{"compound": "4H-SiC", "system": "Si_C-V_C associate, in its lowest form at each charge", "method": "hybrid DFT (HSE06)", "remark": "not checked against measurements", "lowest principal value of the defect elastic dipole, q = +1, Fermi energy at the valence-band maximum (expansion positive) [eV]": 8.1, "intermediate principal double-force moment of the defect (elastic dipole, positive = expansive), charge +1, Fermi level at the top of the valence band [eV]": 19.0, "largest principal value of the elastic dipole tensor in charge state +1 with the Fermi level at the VBM (positive for lattice expansion) [eV]": 29.2}
{"compound": "interfacial Ta in the Rh(111)/Ti-TiN(111) coincidence interface (Ti-terminated TiN)", "system": "one solute atom per 1.00 nm², matched at 16:13 surface cells, rotated by 13.9°, TiN strained by -0.4% and -0.4%", "method": "DFT (r2SCAN)", "remark": "this method missed its lab check; an idealized interface, with no sites tried inside the TiN; the conductor would break within itself first", "effect of solute on work of separation, per solute atom, Rice-Wang (positive = cohesion-enhancing, negative = embrittling), Rh-side fracture surface carrying the solute [eV]": -0.53, "areal change in interface separation energy caused by the solute, solute left on the Rh surface [J m-2]": -0.08}
{"compound": "a Si dangling bond (backed by three C) near the interface of SiO2 on 4H-SiC(1-100)", "system": "0.2 Å into the 4H-SiC from interface 1, total charge 0, reaction: Si• + HF → Si-F + H", "method": "r2SCAN+rVV10 + transition-state theory with a kT/h prefactor", "remark": "one path at one site in one model; the released atom ends up bonded, not free; a higher saddle may be missing; the products have a lower arrangement; not checked against measurements", "base-10 logarithm of the reverse rate constant (s⁻¹) including zero-point energy at 125 °C": 2.3, "base-10 logarithm of the reverse rate constant (s⁻¹) including zero-point energy at 400 °C": 6.9}
{"compound": "non-crystalline Ga-Zn oxide of metal composition Ga:Zn = 1:1", "system": "O atom (neighbours Ga at 1.85 Å (which has 4 O), Zn at 1.93 Å (4 O), Zn at 2.09 Å (3 O), Zn at 2.13 Å (3 O); 3.22 Å from the defect) at an O vacancy (charge 0; the missing O was bonded to 1 Ga and 3 Zn; nearest metals Zn at 1.5 Å, Zn at 1.6 Å, Zn at 1.9 Å, Ga at 1.9 Å and Zn at 3.7 Å)", "method": "DFT (r2SCAN)", "remark": "such values missed their lab check; a learned potential made the glass", "¹⁷O quadrupolar coupling constant C_Q [MHz]": 1.99, "quadrupolar asymmetry parameter ηQ": 0.80}
{"compound": "amorphous form of Ga2O3", "system": "O atom (bonded to 3 Ga; 2.77 Å from the defect) at an O vacancy holding one H (charge -1; as H on metal; the missing O was bonded to 3 Ga; nearest metals Ga at 1.6 Å, Ga at 1.9 Å, Ga at 2.1 Å, Ga at 3.2 Å and Ga at 3.4 Å)", "method": "DFT (r2SCAN)", "remark": "not checked against measurements; a learned potential made the glass; metals trap two of the electrons; without the cell's charged background, about 0.2 eV higher per unit of positive charge; with the core hole its sign may differ", "O 1s binding energy shift without final-state effects, relative to the O average in the defect-free film [eV]": 0.25, "defect-induced initial-state shift in the O 1s binding energy of the same atom [eV]": -0.13}
{"compound": "alpha-quartz GeO2", "system": "Y_Ge defect, charge +1, spin 1, about C1 symmetry, nucleus: O with 1 Ge at 1.78 Å, with the most spin", "method": "hybrid DFT (HSE06)", "remark": "a lower, rearranged state exists; the ground state is unsure", "¹⁷O principal hyperfine coupling constant (smallest in magnitude) [MHz]": 44.0, "¹⁷O HFC principal value Aii (second largest in magnitude) [MHz]": 48.7, "¹⁷O HFC principal value Aii (greatest in magnitude) [MHz]": -157, "core-polarization contribution to the ¹⁷O isotropic hyperfine coupling constant [MHz]": 59.9}
{"compound": "InF3(01-12) slab", "system": "reaction In* + 3 F* + DME(g) → In vacancy + InF3(DME)(g) (DME = 1,2-dimethoxyethane) at a top In atom (originally bonded to 6 F), 1.17 nm² cell", "method": "ωB97M-V//r2SCAN+rVV10", "remark": "not checked against measurements", "overall reaction energy per atom removed [eV]": 3.14}
{"compound": "Si-H bond cleavage in SiH(SiH3)2-H (Si cluster model) by aqueous HF", "system": "6 further explicit waters, etchant at 1 mol/L, associative path", "method": "ωB97M-V/SMD//B3LYP-D4", "remark": "this method missed its lab check", "gas-phase electronic contribution to the activation free energy at 25 °C [kJ/mol]": 29.0, "implicit solvation term in ΔG‡ (25 °C) [kJ/mol]": 2.7, "vibrational zero-point term in the activation Gibbs energy at T = 25 °C [kJ/mol]": 1.3, "thermal enthalpy contribution to the Gibbs free energy of activation at 25 °C [kJ/mol]": 1.1, "entropic contribution (−TΔS‡) to the Gibbs free energy of activation at 25 °C [kJ/mol]": 49.7}
{"compound": "interstitial Co in amorphous ZrSiO4", "system": "mean over cells' lowest sites", "method": "DD-PBE0 on r2SCAN geometries", "remark": "not checked against measurements; a learned potential made the glass; charge or spin leaves the guest in some cells", "charge-state transition level (1+/0) referenced to the VBM [eV]": 5.44}
{"compound": "the reaction MoO2(acac)2* → MoO2(acac)* + acac* on Mo(110) precovered with 4.6 NH per nm²", "system": "1.75 nm² cell, acac: acetylacetonate", "method": "RPBE//rev-vdW-DF2", "remark": "only an estimate, as no saddle converged", "reaction barrier measured from the adsorbed reactant [eV]": 1.34, "apparent activation energy relative to the gas-phase reactant [eV]": -0.59, "difference in gas-referenced transition-state energy between the covered and clean surfaces (covered − clean) [eV]": 1.93}
{"compound": "freestanding HfO2 membrane with (112) faces and 8 cation layers, derived from the tetragonal P42/nmc polymorph", "system": "indexed on a 3.6 × 3.6 × 5.2 Å cell, with 2 H2O taken up on each face per 36 Å² cell", "method": "r2SCAN+rVV10", "remark": "not checked against measurements; it may have no barrier to the lower form; only metastable", "average metal–OH bond length of surface μ_3-OH [Å]": 2.34, "⟨q_Bader⟩ of μ_3-OH at the surface [e]": -0.69}
{"compound": "non-crystalline In-Ga oxide of metal composition In:Ga = 1:2", "system": "O atom (bonded to 1 In and 2 Ga; 2.95 Å from the defect) at an O vacancy holding one H (charge -1; as H on metal; the missing O was bonded to 1 In and 2 Ga; nearest metals Ga at 1.7 Å, Ga at 1.9 Å, In at 2.2 Å, In at 3.2 Å and Ga at 3.5 Å)", "method": "HSE06 on r2SCAN geometries", "remark": "such values missed their lab check; a learned potential made the glass; the structure isn't a minimum in HSE06; metals trap two of the electrons, and in HSE06 such forms are almost never as stable as charge +1", "¹⁷O quadrupolar coupling constant C_Q [MHz]": 6.18}
{"compound": "the reactant complex of the gas-phase ligand exchange TaH3(CH3O)2 + BH3 → TaH4(CH3O) + BH2OCH3", "system": "singlet", "method": "PW6B95-D3(BJ)//ωB97X-D3(BJ)", "remark": "not checked against measurements", "ΔH(298 K) relative to separated reactants [kJ/mol]": -179.6}
{"compound": "bilayer model 2 of a-SiO2 on top of a-InGaZnO4", "system": "Zn atom (bonded to 3 O at 1.89 to 1.97 Å and 1 F at 2.14 Å; bonded to the added F; 4.2 Å into the amorphous InGaZnO4 from the interface) at an O vacancy with added F (charge +1; 3.5 Å into the amorphous InGaZnO4 from the interface) in a stack", "method": "r2SCAN ΔSCF on HSE06 geometries", "remark": "atoms' shifts narrowly missed their lab check; one small model of the interface", "Zn 2p binding energy shift relative to the average inside the defect-free amorphous InGaZnO4 [eV]": 0.90}
{"compound": "P substituting for Ni at the coincidence interface of Pnma NiSi(010) with Ta-terminated WC-type TaN(0001)", "system": "one solute atom per 1.42 nm², matched at 5:19 surface cells, rotated by 7.4°, TaN strained by 3.5% and -3%", "method": "DFT (r2SCAN)", "remark": "this method missed its lab check; an idealized interface, with no sites tried inside the TaN; the host has moments that may be an artifact; the conductor would break within itself first", "Rice-Wang ΔW_sep per solute, solute retained on the cleaved NiSi surface (< 0 embrittling) [eV]": -1.55, "change in ideal work of separation per unit area on solute segregation, solute remaining on the NiSi surface [J m-2]": -0.17}
{"compound": "W(110)–monoclinic HfO2(010)–W(110) junction with O added at an areal density of 5.6 nm⁻²", "system": "O atom (bonded to 1 W at 1.96 Å and 2 Hf at 2.04 to 2.36 Å; 2.4 Å from the defect's centre; 2.2 Å into the monoclinic HfO2(010) from the electrode's outer plane) at interstitial O (1.3 Å outside the electrode's outer plane) in a stack", "method": "r2SCAN ΔSCF", "remark": "atoms' shifts narrowly missed their lab check; one small model of the interface; the oxide's binding energies are probably too high", "O 1s core-electron binding energy (CEBE) from the Fermi level, with one-line calibration to experiment [eV]": 530.02}
{"compound": "gas-phase dissociation CoH(cod) → CoH + cod", "system": "cod: 1,5-cyclooctadiene", "method": "PBE0-D3(BJ)//ωB97X-D3(BJ)", "remark": "not checked against measurements; a ground state's spin is unsure", "dissociation energy at 0 K [eV]": 1.69}
{"compound": "CF2 on fluorinated anatase TiO2(001) (4.7 terminal F/nm²)", "system": "coverage 0.78 per nm², intact", "method": "r2SCAN+rVV10", "remark": "distant slab atoms move, so it may depend on the cell's size; the real surface's reconstruction is left out; at best metastable, as a reacted form is lower in r2SCAN+rVV10", "E_def(surface) [eV]": 1.69, "E(adsorbate in adsorbed geometry) − E(relaxed free adsorbate) [eV]": 0.12, "ΔE_int of the deformed adsorbate and slab [eV]": -3.12, "nonlocal dispersion contribution to the adsorption energy [eV]": -0.24, "ZPE change on adsorption [eV]": 0.11, "ω_max of the adsorbate (harmonic) [cm⁻¹]": 1148}
{"compound": "Al(CH3)3 adsorbed on Ru(0001) precovered with 11.8 F per nm²", "system": "1.02 nm² cell", "method": "optB88-vdW//rev-vdW-DF2", "remark": "the same calculation in rev-vdW-DF2 missed its lab check on clean surfaces; it may split as it lands; an adsorbed state may be short-lived; it binds differently on the clean surface", "adsorption energy penalty vs. the clean surface (positive = weaker binding) [eV]": 0.03}
{"compound": "single Ga atom on free-standing monolayer 1H-MoSe2 with a single Mo vacancy", "method": "HSE06+rVV10 on r2SCAN+rVV10 geometries", "remark": "the same calculation in r2SCAN+rVV10 missed its lab check", "adsorption energy at the most stable site, relative to the isolated atom (positive = bound) [eV]": 5.74, "ΔE_min (ref. adatom on pristine sheet) [eV]": -4.39}
{"compound": "amorphous SiO2 with 4.1 OH per nm²", "system": "band of the symmetric C-H stretch of CH3 bonded to C (mixed with the antisymmetric C-H stretch of CH2 bonded to C and N; the higher in wavenumber of 2 such; one mode per cell) at the reacting site before the step (O)2Hf(NEtMe)2* + H2O → (O)2Hf(NEtMe)(OH)* + HNEtMe (earlier: Hf(NEtMe)4 binds at O-H and loses NEtMe as HNEtMe, then the grafted group loses NEtMe as HNEtMe to another O-H), 1.5 nm² cell", "method": "r2SCAN+rVV10", "remark": "not checked against measurements; one small patch, and a learned potential made the glass", "IIR per cell (E ⊥ surface) [km/mol]": 6.7}
{"compound": "HfI4 on the fully Si–H terminated Si(111) surface", "system": "coverage 0.87 per nm², intact", "method": "HSE06-D3//r2SCAN+rVV10", "remark": "not checked against measurements", "adsorption energy E_ads (negative = exothermic) [eV]": -0.75}
{"compound": "HfB2", "space_group": "P6/mmm", "system": "H migration by the interstitial mechanism, no tunneling, in the fastest direction, within the (001) plane", "method": "RPBE + harmonic transition-state theory on rescaled r2SCAN geometries and vibrations", "remark": "not checked against measurements", "log10 of the diffusion coefficient in m²/s at 100 °C": -14.0, "log10 of the diffusion coefficient in m²/s at 400 °C": -10.8, "log10 of the diffusion coefficient in m²/s at 800 °C": -9.3, "diffusion activation energy Q (from the slope of the Arrhenius plot at 400 °C) [eV]": 0.53, "log10 of the diffusion pre-exponential factor D0 (m²/s) at 400 °C": -6.8}
{"compound": "sixfold-coordinated site on the α-AlF3 (01-12) surface", "system": "reaction Al(HCOO)2* + F* + HCOOH(g) → Al(HCOO)3* + HF(g) at a top Al atom (originally bonded to 6 F), 1.92 nm² cell", "method": "r2SCAN+rVV10", "remark": "not checked against measurements; a state may be metastable", "reaction energy of ligand uptake [eV]": 0.19}